Computed values

Ga2SeS, two-dimensional structure, -1% uniaxial strain along the shortest lattice vector / PET-OMat-S (machine-learned potential) / strain energy 0.707 meV per atom / uniaxial stress (tension positive) -0.734 N/m
InAlPAs (space group R3m, rhombohedral), (11-20) in-plane biaxial strain of +0.8% / PET-OMat-S (machine-learned potential) / strain energy 1.343 meV per atom / mean in-plane stress σ_∥ (positive = tensile) 1.050 GPa